Calculated properties

Cr₃KO₈ in C2/m, #12 by DFT-PBE => energy of formation -1.94 eV/atom
LaPt in Cmcm, no spin by DFT-r2SCAN => energy of formation -1.27 eV/atom; vs measured: LaPt (Cmcm): formation enthalpy = -199 kJ/mol, or -1.03 eV/atom (298 K, high temperature calorimetry)
CuY₂LuS₄ in P4/mmm, #123 by DFT-r2SCAN => energy of formation -1.83 eV/atom
palladium dichloride in Im3̄m, #229 by DFT-PBE => energy of formation -0.54 eV/atom; vs measured: PdCl2 (phase not stated): formation enthalpy = -45.4 kcal/mol (298 K)
Y₄Rb₃Sb₃S₁₂ in P1̄, #2 by r²SCAN+rVV10 => energy of formation -1.50 eV/atom
GaCr₂N in P6₃/mmc, #194 by r²SCAN+rVV10 => energy of formation -0.50 eV/atom
NH4NbCl3 in P21/m by r²SCAN+rVV10 => energy of formation -0.91 eV/atom
tantalum carbosulfide in R3̄m, #166 by HSE06+D3 => energy of formation -1.08 eV/atom